{"compound": "amorphous In-Ga mixed oxide with a molar In-to-Ga ratio of 1:1", "system": "H atom (of a hydroxyl; nearest O at 0.980 and 1.88 Å; its O has Ga at 2.06 Å (which has 5 O), In at 2.25 Å (5 O)) at interstitial H (charge -1; as a hydroxyl; nearest metals Ga at 2.5 Å, In at 2.6 Å, Ga at 2.8 Å, In at 3.2 Å and In at 3.3 Å)", "method": "LAK on r2SCAN geometries", "remark": "such values missed their lab check, which had only other elements; a learned potential made the glass; metals trap two of the electrons, and in HSE06 such forms are almost never as stable as charge +1", "²H quadrupole coupling constant C_Q [MHz]": 0.249, "asymmetry ηQ of the quadrupole coupling tensor": 0.04}